Q: What does r2SCAN, of the electrons alone, at long wavelengths give for CuGe2P3 (Cc)?
A: The optical anisotropy Δn is 0.184 and the RI is 3.961.

Q: What does Boltzmann transport with scattering in proportion to the density of states (r2SCAN's bands fitted to HSE06's, with spin-orbit coupling) give for Sr2AlVO6 (Fm-3m, no. 225) (temperature: 600, bands: hse06, doping: 21)?
A: The thermopower at 600 K for electron doping of 10²¹ cm⁻³ in the DOS scattering model is -147 μV K⁻¹ and the p-type Seebeck coefficient S (p = 10²¹ cm⁻³, T = 600 K, τ⁻¹ ∝ DOS) is 177 μV K⁻¹.

Q: What does DD-RSH-CAM with spin-orbit coupling give for Na2CdSnO4 (P2/m, no. 10)?
A: The calculated band-gap energy is 4.4 eV.

Q: What does DD-RSH-CAM with spin-orbit coupling give for PbBr2Cl2 (C2/m, no. 12)?
A: The calculated band-gap energy is 3.8 eV.

Q: What does HSE06 give for KBaInAs2 (Cmc21, no. 36)?
A: The calculated smallest direct band-gap energy Eg,dir is 0.59 eV and the crystal density is 4.62 g cm⁻³.

Q: What does r2SCAN+rVV10 give for CsSrI3 (R-3c)?
A: The crystal density is 4.02 g cm⁻³ and the cohesive energy (E_coh) is 3.30 eV atom⁻¹.
Measurements on CsSrI3 (Cmcm) find a density of 4.25 g/cm³ (single crystal, Eu-doped).

Task: estimate the a calculation of effective masses (r2SCAN on HSE06's structure, without spin-orbit coupling) result for BiInO3 (Pna21).
Answer: minimum eigenvalue of the hole effective-mass tensor 2.55 m₀, hole effective mass in the heaviest direction 4.24 m₀, energy separation between the highest and second-highest valence bands at the VBM k-point 0.00 eV, minimum CB to CB+1 separation ΔE_min around the CBM 0.00 eV, minimum energy spacing between the highest and second-highest valence bands near the band edge 0.00 eV and abs(Ec↑ − Ec↓) 0.00 eV

Q: What does r²SCAN give for Ca2TiGeO6 (P21/c, no. 14)?
A: The ΔEf is -3.0 eV atom⁻¹.

Q: What does anisotropic Eliashberg theory in r2SCAN give for Th2Tl (I4/mcm, no. 140)?
A: The anisotropic Eliashberg Tc (r2SCAN) is 0.4 K.

Task: estimate the r²SCAN result for Na11Li2Bi (P4/mmm, no. 123).
Answer: average volume per atom 34 Å^3/atom

Task: estimate the HSE06 result for Ba2BiBrCl6 (Imm2, no. 44).
Answer: calculated smallest direct band-gap energy Eg,dir 3.50 eV

Task: estimate the r2SCAN, from the optical spectrum result for CaMg2Cd2 (P4/mbm, no. 127).
Answer: plasma frequency of the Drude term 5.09 eV

Task: estimate the r²SCAN result for Li5NpO6 (P3112, no. 151).
Answer: calculated smallest direct band-gap energy Eg,dir 1.31 eV

Task: estimate the r2SCAN+rVV10 result for cadmium silicon diphosphide chalcopyrite.
Answer: crystal density 3.99 g cm⁻³ and cohesive energy (E_coh) 3.59 eV atom⁻¹
In the lab, it shows a density of 4 g/cm³ (chalcopyrite).

Q: What does the Bethe-Salpeter equation (on r2SCAN's bands) give for Li2TeCl6 (P-31m, no. 162)?
A: The total oscillator strength f_tot of the first bright exciton is 0.36 per nm³, the exciton singlet–triplet splitting is 1102.9 meV, the polarization-maximized oscillator strength of the lowest bright excitonic transition is 1.1 per nm³, the lowest singlet exciton binding energy from the Bethe–Salpeter equation is 0.846 eV and the energy of the first bright exciton relative to the lowest singlet exciton is 0.000 meV.

Task: estimate the PBEsol, harmonic result for Li2PtSb (F-43m, no. 216) (element: Sb).
Answer: PBEsol rms displacement of Sb along one axis at 298 K 0.092 Å

Task: estimate the r2SCAN, of the electrons alone, at long wavelengths result for KTaMo2O9 (Cm, no. 8).
Answer: RI 2.115 and optical anisotropy Δn 0.170

Q: What does r²SCAN give for HfPdAs (P-62m, no. 189)?
A: The calculated band-gap energy is 0.0 eV.

Task: estimate the PBE result for SrCu2SiSe4 (I222).
Answer: ΔEf -0.7 eV atom⁻¹

Q: What does HSE06 give for LiMnSb (P4/nmm, no. 129)?
A: The calculated smallest direct band-gap energy Eg,dir is 1.78 eV.

Q: What does r2SCAN+rVV10 give for NbS2F2 (P-1, no. 2) (temperature: 300)?
A: The maximum over directions of the lattice thermal conductivity (LTC) at room temperature using r²SCAN with a dispersion correction is 23.6 W/m·K, the directionally averaged lattice thermal conductivity κl at room temperature for a monoisotopic composition (Peierls–Boltzmann equation, r2SCAN) is 13.66 W/m·K, the Γ_4ph/Γ_total of heat-carrying phonons at room temperature (r2SCAN, BTE) is 6 % and the mean free path above which phonons carry half of the heat at room temperature (Boltzmann transport, r²SCAN) is 78.6 nm.

Task: estimate the r2SCAN+rVV10 result for BiBr2Cl (C2/m, no. 12).
Answer: highest Γ-point phonon frequency without LO–TO splitting 213 1/cm, wavenumber of the most intense Raman band in the 120–400 cm⁻¹ region 155 1/cm, scattering efficiency S of the strongest band at Raman shifts from 120 to 400 cm⁻¹ 629.2 10⁻⁹ per cm and steradian, total Raman efficiency S_tot in the 120–400 cm⁻¹ window without LO lines 1215.1 10⁻⁹ per cm and steradian and area of the most intense Raman band in the 120–400 cm⁻¹ range as a percentage of the full-spectrum area 28 %

Task: estimate the r²SCAN result for K3SbSe3S (R3c).
Answer: crystal density 3.29 g cm⁻³, energy relative to competing phases 0 meV/atom and cohesive energy (E_coh) 3.00 eV atom⁻¹

Q: What does phonons at Γ and the response to a field (r2SCAN+rVV10) give for tin(IV) selenide (SnSe2) (P42/nmc, no. 137) (temperature: 300, bands: hse06, carriers: electrons, doping: 19)?
A: The static permittivity entered in the AMSET transport calculation is 11.4 and the effective polar optical phonon energy is 17 meV.

Q: What does a constant relaxation time in PBEsol give for K3Au3P2 (R-3m) (temperature: 600, doping: 19)?
A: The Seebeck coefficient at 600 K and an electron concentration of 10¹⁹ cm⁻³ in the constant relaxation time approximation is -423 μV K⁻¹ and the thermoelectric power from the band structure alone for 10¹⁹ holes/cm³ at 600 K is 516 μV K⁻¹.

Q: What does PBEsol give for Ac4Sb3Br (Pm-3m, no. 221)?
A: The phonon-limited electrical resistivity at room temperature in the lowest-resistivity direction is 40.34 uOhm cm, the ρ_max/ρ_min over crystal directions is 1.00, the ρph(77 K) from Ziman's resistivity formula is 8.97 uOhm cm, the phonon-limited temperature coefficient of resistivity α (300 K) is 0.34 % per K, the electron mean free time in the Drude model at room temperature is 10.2 fs and the Drude plasma frequency ωp from PBEsol is 3.46 eV.

Task: estimate the strained cells' levels (r2SCAN, without spin-orbit coupling) result for InSbO4 (I41md) (temperature: 300, bands: hse06, carriers: holes, doping: 19).
Answer: hole deformation potential 0.8 eV

Task: estimate the r2SCAN+rVV10 result for BeHI (P212121, no. 19).
Answer: average volume per atom 19 Å^3/atom

Q: What does at 0 K, r2SCAN give for stannous tungstate (SnWO4) (Pc, no. 7)?
A: The maximum rij^S is 12.69 pm/V, the n³r^S in the optimum orientation is 139.8 pm/V and the maximum clamped n³r/ε (ε along the applied field) is 6.11 pm/V.

Q: What does r²SCAN give for potassium metaaluminate (KAlO2) (Pbca, no. 61) (remark: without LO-TO splitting)?
A: The top zone-centre optical mode is 925 1/cm.

Task: estimate the Boltzmann equation in PET-MAD, on a structure that the potential relaxed and DFT didn't result for RbNaAgSb (P21/m) (temperature: 300).
Answer: coherence fraction κC/κL at room temperature (MLIP, BTE) 16 %, four-phonon scattering rate normalized to the total rate for heat-carrying phonons at room temperature (BTE with MLP force constants) 15 % and phonon mean free path at 50% cumulative lattice thermal conductivity at room temperature (BTE, machine-learning potential) 9.8 nm

Q: What does r²SCAN give for AlTeI (P63mc, no. 186)?
A: The ε∞ (r2SCAN) is 5.29.